Computed values

Formula	Symmetry	Theory	Clamped-film sensing figure of merit [GV/m]
MnAg2GeSe4	I-4	derived from Berry phases under strain for piezoelectricity (r²SCAN, with PBEsol+U's ε∞)	2.9
Cr4MnMgO8	F-43m	derived from Berry phases under strain for piezoelectricity (r²SCAN+U, with HSE06's ε∞)	0.3